DFT results

formula & symmetry & system & method & remark & result \\
\hline
ZrPd$_{6}$Bi intermetallic & No. 123 & point defect Sb$_{\mathrm{Bi}}$, 1/4 substitution & PBEsol & - & density of states within about 0.4 eV of the Fermi level 0.417 states/eV per atom \\
Ag$_{2}$HgSiS$_{2}$Se$_{2}$ & No. 42 & point defect Te$_{\mathrm{S}}$, 1/8 substitution & LDA & doubtful: it includes the strain energy of another functional's geometry & substitution energy 0.95 eV \\
TiCr$_{2}$ intermetallic & No. 227 & point defect Rh$_{\mathrm{Ti}}$, 1/8 substitution & PET-OMat-S (machine-learned potential) & - & substitution energy 0.00 eV \\
Sr2Zr3O8 & C2/m & - & PBEsol & - & hole mass (harmonic mean over directions) 2.186 m_e; shear modulus (Hill average) 48.31 GPa; Young's modulus (Hill average) 127.0 GPa; Poisson's ratio (Hill average) 0.315; longitudinal speed of sound in a polycrystal 6.057 km/s \\